DFT results

Q: What does r2SCAN+rVV10 give for the reaction MoOCl4 → MoOCl4* (with its Mo=O added across a bond of the surface's Si, which opens) on (101)-oriented α-cristobalite SiO<sub>2</sub> capped with 4.9 Cl atoms per nm² of surface (cell footprint 1.63 nm²)?
A: The length of the new Mo-O bond in the product is 1.90 Å and the length of the new O-Si bond in the product is 1.62 Å.

Task: estimate the optB88-vdW//r2SCAN+rVV10 result for the reaction Mo(cht)(CO)3 → C10H7MoO3* + H* (by C-H scission, on the surface's metal atoms; Mo(cht)(CO)3 = tricarbonyl(cycloheptatriene)molybdenum) at a full inhibitor layer of ethanol (bound by EtOH → C2H5O* + ½ H2; 6.7 per nm²), less one molecule per cell, on bare TiN(100) (1.78 nm² cell) (remark: not checked against measurements).
Answer: TS energy relative to separated reactants 1.70 eV, activation barrier relative to the adsorbed state 2.52 eV and change in transition-state energy on inhibition, inhibited minus uninhibited, most favourable site on each surface 2.15 eV

Task: estimate the transition-state theory on HSE06-D3(BJ)//r2SCAN+rVV10 result for the reaction O-H* + MoO2Cl2 → O-MoO2Cl* + HCl at a full inhibitor layer of 3-hexyne (bound by hexyne + H* → C6H11*; 2.5 per nm²), less one molecule per cell, on amorphous HfO2 with 6.7 OH per nm² (1.19 nm² cell, gas at 10 Pa) (remark: not checked against measurements; from a constrained structure, not a true saddle; one patch of a glass that a learned potential made; with estimated vibrations).
Answer: lg(k<sub>rev</sub>/s⁻¹), T = 400 °C 11.4 and log10 of the reactive sticking probability at 400 °C 0.0

Q: What does transition-state theory on r2SCAN+rVV10 give for the reaction Ru(PhEt)(Et-chd) → Ru(PhEt)* + Et-chd (Ru(PhEt)(Et-chd) = (1-ethyl-1,4-cyclohexadiene)(ethylbenzene)ruthenium) on Mo native oxide, modeled as a-MoO<sub>3</sub> with 4.1 OH/nm² (surface cell area 1.46 nm², p = 10 Pa) (remark: this method missed its lab check on sticking probabilities; a lower path may exist; an upper limit; from a constrained structure, not a true saddle; its electronic state is in doubt; one patch of a glass that a learned potential made; with estimated vibrations)?
A: The Arrhenius parameter E<sub>a</sub> for the rate constant from the adsorbed state at 250 °C is 1.14 eV, the base-10 logarithm of the Arrhenius A factor for reaction from the adsorbed precursor state in s⁻¹ at 250 °C is 13.1, the log10 of the rate constant from the adsorbed state in s⁻¹ at 250 °C is 2.1 and the log10 of the reactive sticking probability at 250 °C is 0.0.

Task: estimate the transition-state theory on rev-vdW-DF2//r2SCAN+rVV10 result for the reaction Ir(acac)3 → C15H20IrO6* + H* (by C-H scission; Ir(acac)3 = tris(acetylacetonato)iridium) on clean (0001) surface of ruthenium (surface cell area 1.57 nm², p = 10 Pa) (remark: this method missed its lab check on sticking probabilities; assumes that the H is carried off; crowded by its periodic images; the adsorbed molecule has a nearly broken bond).
Answer: log10 of the net turnover frequency in s⁻¹ at 150 °C, neglecting competing reactions 1.4, log10 of the net turnover frequency in s⁻¹ at 250 °C, neglecting competing reactions 3.5, log10 of the net turnover frequency in s⁻¹ at 350 °C, neglecting competing reactions 4.0 and log10 of the net turnover frequency in s⁻¹ at 450 °C, neglecting competing reactions 3.9

Task: estimate the transition-state theory on rev-vdW-DF2//r2SCAN+rVV10 result for the reaction [C5H7O2]* + Hf(MeCp)2Me2 → Me* + [C5H7O2]Hf(MeCp)2Me* (Hf(MeCp)2Me2 = dimethylbis(methylcyclopentadienyl)hafnium) at a full inhibitor layer of acetylacetone (enol) (bound by Hacac → C5H7O2* + ½ H2; 2.7 per nm²) on clean (110) surface of tungsten (surface cell area 1.48 nm², p = 10 Pa) (remark: not checked against measurements; a higher saddle may lie on the way; an unconfirmed saddle; with estimated vibrations).
Answer: log10 of the rate constant from the adsorbed state in s⁻¹ at 250 °C -10.1

Q: What does transition-state theory on rev-vdW-DF2//r2SCAN+rVV10 give for the reaction Cl* + Hf(MeCp)2Me(OMe) → Me* + Hf(MeCp)2Cl(OMe) (Hf(MeCp)2Me(OMe) = methoxo(methyl)bis(methylcyclopentadienyl)hafnium) on Si(100)-(2×1):Cl with one Cl per dimer atom (surface cell area 1.18 nm², p = 10 Pa) (remark: this method missed its lab check on sticking probabilities; a lower path may exist; the saddle covers only part of the step)?
A: The Arrhenius parameter E<sub>a</sub> for the rate constant from the adsorbed state at 250 °C is 0.65 eV, the log10 of the rate constant from the adsorbed state in s⁻¹ at 250 °C is 5.5, the lg(k<sub>rev</sub>/s⁻¹), T = 250 °C is -5.1 and the log10 of the reactive sticking probability at 250 °C is -8.5.

Q: What does optB88-vdW//r2SCAN+rVV10 give for tricarbonyl(trimethylenemethane)ruthenium adsorbed on a full inhibitor layer of isopropanol (bound by iPrOH → C3H7O* + ½ H2; 3.4 per nm²) on clean (111) surface of copper (cell footprint 1.48 nm²) (remark: not checked against measurements)?
A: The molecular adsorption energy (negative if bound) is -0.67 eV.

Q: What does ωB97M-V//r2SCAN+rVV10 give for the reaction [C8H17O3P]H* + HfCp(NMe2)3 → [C8H17O3P]Hf(C5H5)(NMe2)2* + HNMe2 (HfCp(NMe2)3 = (cyclopentadienyl)tris(dimethylamido)hafnium) at a full inhibitor layer of octylphosphonic acid (bound by OctPO3H2 + NH2* → PC8H18O3* + NH3; 4.3 per nm²), less one molecule per cell, on a-Si<sub>3</sub>N<sub>4</sub> with 4.3 NH<sub>2</sub>/nm² and 4.3 NH/nm² (cell footprint 1.16 nm²) (remark: not checked against measurements; its edge-sharing tetrahedra may be unusually reactive; one patch of a glass that a learned potential made; the reference layer relaxed to a lower form; the slab has a lower form)?
A: The TS energy relative to separated reactants is 0.42 eV, the activation barrier relative to the adsorbed state is 1.27 eV, the adsorbed-product state energy with respect to the isolated reactants is -1.20 eV and the ΔE<sub>r</sub> for non-interacting reactants going to non-interacting products is -0.17 eV.

Q: What does r2SCAN+rVV10 give for the reaction [C4H9S]* + ZnEt2 → Et* + [C4H9S]ZnEt* (ZnEt2 = diethylzinc) at a full inhibitor layer of butanethiol (bound by BuSH → C4H9S* + ½ H2; 5.9 per nm²), less one molecule per cell, on clean (110) surface of molybdenum (cell footprint 1.54 nm²) (remark: not checked against measurements; from a constrained structure, not a true saddle; the top may be a constrained point on the way into the layer)?
A: The TS energy relative to separated reactants is 0.05 eV.